First-principles data

Formula, Symmetry, Method, Bulk modulus [GPa]
ErV2, #191, GGA-PBEsol, 104